Simulation summary

| formula | space group | case | method | result |
|---|---|---|---|---|
| Al | Fm-3m | vacancy-assisted Y migration, on the Al sublattice, in a pair with one Al vacancy | r2SCAN | magnetic moment of Y at the transition state 0 μB; saddle-point relaxation volume 16.7 Å^3; shortest Y-Al interatomic distance at the saddle point 2.91 Å |
| Ti2N | P4_2/mnm | Y dopant on a Ti site | r2SCAN | magnetic moment on the Y atom 0 μB; V_rel 10.4 Å^3; closest Y-N contact 2.21 Å |